formula  space group  system  functional  remark  result
ZrBr3  P63/mcm  -  PBE+D3(BJ)  doubtful  N(E) within ~0.4 eV of EF 0.331 states/eV per atom
monoclinic VNbAs₂Cl₂  P2/m, monoclinic  Ru(Nb) center, 1 in 4  DFT (r2SCAN)  -  N(E) within ~0.4 eV of EF 0.402 states/eV per atom; M_tot per cell 0.000 Bohr magnetons; maximum atom-resolved spin moment 1.600 Bohr magnetons
vanadium disulfide  -  S(V)⁰ center in a sheet, 36-atom cell  DFT (PBE)  -  N(E) within ~0.4 eV of EF 0.517 states/eV per atom; electron spin polarization in an energy window around EF -1.55 %; M_tot per cell 4.717 Bohr magnetons; maximum atom-resolved spin moment 0.555 Bohr magnetons
rhombohedral LiMg₂Pt  R3̄m, rhombohedral  Au(Li) center, under +2% of biaxial strain in the (111) plane, 1 in 8  DFT (PBE)  -  N(E) within ~0.4 eV of EF 0.348 states/eV per atom
HfSnS₂Se₂  -  Sb(Sn) center in a sheet, 25% Sb  PW91  -  N(E) within ~0.4 eV of EF 0.142 states/eV per atom
Au3Ga3Sb2  Pmm2  -  DFT (PBE)  -  N(E) within ~0.4 eV of EF 0.376 states/eV per atom
monoclinic PtPd₂NiGe₄  Pm, monoclinic  As(Ge) center (next to 2 Ni, 3 Pd and 1 Pt), 6.25% As  DFT (r2SCAN)  -  N(E) within ~0.4 eV of EF 0.312 states/eV per atom
orthorhombic TaNbW₂Se₈  Pmm2, orthorhombic  Nb(W)⁰ center (site 1 of 2), 24-atom cell  DFT (PBE)  doubtful  N(E) within ~0.4 eV of EF 0.508 states/eV per atom
elemental silver  -  -  r²SCAN+SOC  doubtful  N(E) within ~0.4 eV of EF 0.314 states/eV per atom
trigonal SnGe₃  P3m1, trigonal  P(Sn) center, 25% P  r²SCAN+rVV10  -  N(E) within ~0.4 eV of EF 0.212 states/eV per atom
ZrV2  I41/amd  Ta substituting for Zr, under +2.4% of biaxial strain in the (001) plane, 25% Ta  DFT (PBEsol)  -  N(E) within ~0.4 eV of EF 1.635 states/eV per atom
PtPd2Ni3Si3  Amm2  neutral Pt-on-Si antisite (next to 6 Ni, 2 Pd and 1 Pt), 36-atom cell  DFT (r2SCAN)  -  N(E) within ~0.4 eV of EF 0.368 states/eV per atom